At the RPBE ΔSCF on r2SCAN+rVV10 geometries level, a surface Ru atom (bonded to 6 Al and 4 Ru, and to O and C of the adsorbate; 0.1 Å above the adsorbate-free surface's top heavy atom; one of 4 alike) beside intact adsorbed Cr(CO)6 on pristine RuAl (110) facet (coverage 1.00 per nm²) (remark: its lab check passed, but had no case like this; at best metastable, as a reacted form is lower) shows a core-level Ru 3d5/2 binding-energy shift (relative to the substrate's own line) of 0.30 eV.